Computed values

| compound | case | method | remark | result |
|---|---|---|---|---|
| SiO2(101) surface (α-cristobalite) bearing 4.9 OH/nm² as single silanols | reaction O-H* + Si(nPr)Cl3 → O-Si(nPr)Cl2* + HCl (first ligand exchange), 1.63 nm² simulation cell | transition-state theory on rev-vdW-DF2//r²SCAN+rVV10 | r2SCAN+rVV10 missed its lab check on barriers; a higher saddle may lie on the way | log10 of the rate coefficient in s⁻¹ for crossing the barrier out of the adsorbed state at 300 °C 3.9; log10 of the rate coefficient in s⁻¹ for crossing the barrier out of the adsorbed state at 400 °C 5.0 |
| otherwise clean Si(001)-2×1 | reaction AsHC(CH3)3* → AsH* + H* + CH2C(CH3)2(g) (β-hydride elimination; the group's β H atom goes to a surface Si atom that is two bonds from its site) at the two atoms of one dimer (Si-AsHC(CH3)3 and Si-H), 2.36 nm² cell | transition-state theory on HSE06-D3(BJ)//r²SCAN+rVV10 | not checked against measurements; a bare dimer is flat rather than buckled in some state | base-10 logarithm of the barrier-crossing rate constant in s⁻¹ at 400 °C 2.3; base-10 logarithm of the barrier-crossing rate constant in s⁻¹ at 600 °C 4.8; base-10 logarithm of the barrier-crossing rate constant in s⁻¹ at 800 °C 6.4; base-10 logarithm of the barrier-crossing rate constant in s⁻¹ at 1000 °C 7.5 |
| Si-terminated Ge(001)-(2×1), clean apart from the reaction site, with Si as the top atomic layer | reaction H* + H* → H2(g) (recombinative desorption) at neighbouring atoms of two dimers in one row (Si-H and Si-H), 2.56 nm² simulation cell | transition-state theory on rev-vdW-DF2//r²SCAN+rVV10 | r2SCAN+rVV10 missed its lab check on barriers; a bare dimer is flat rather than buckled in some state; a state with two lone dangling bonds may have a lower, spin-polarized form | base-10 logarithm of the barrier-crossing rate constant in s⁻¹ at 300 °C -3.2; base-10 logarithm of the barrier-crossing rate constant in s⁻¹ at 400 °C -0.6; base-10 logarithm of the barrier-crossing rate constant in s⁻¹ at 500 °C 1.3 |